First-principles data

With r2SCAN on HSE06 geometries, we obtain for Mg on Si's site next to P on Si's site in 4H-SiC [P63mc] (4H polytype, charge +1, spin 1, on the quasi-cubic site of Si and the quasi-cubic site of Si, about C1 symmetry, nucleus: Si with 4 C at 1.85 to 1.89 Å, 3.77 Å from the atom with the most spin) (remark: the isotropic part lacks core polarization) a ²⁹Si isotropic hyperfine coupling constant of 13.2 MHz and a ²⁹Si dipolar hyperfine coupling T (A∥ = a$_{iso}$ + 2T) of 0.33 MHz. Calculations on the complex formed by a Cr interstitial and a substitutional In atom in Si-I (charge +1, spin 2, about Cs symmetry, nucleus: Si with 3 Si at 2.34 to 2.36 Å, 1 In at 2.67 Å and 1 Cr at 2.71 Å, 2.71 Å from the atom with the most spin, mean of 2 alike) with HSE (remark: the isotropic part lacks core polarization) yield a ²⁹Si isotropic hyperfine coupling constant of 9.89 MHz and a ²⁹Si dipolar hyperfine coupling T (A∥ = a$_{iso}$ + 2T) of 2.96 MHz. Calculations on the complex formed by a Sn-on-Si substitution and a Ge-on-Si substitution in alpha-quartz SiO$_2$ (charge -1, spin 1/2, about C1 symmetry, nucleus: Si with 4 O at 1.58 to 1.63 Å, 3.34 Å from the atom with the most spin) with HSE (remark: a lower, rearranged state exists; the isotropic part lacks core polarization) yield a ²⁹Si isotropic hyperfine coupling constant of -13.3 MHz and a ²⁹Si dipolar hyperfine coupling T (A∥ = a$_{iso}$ + 2T) of -0.78 MHz.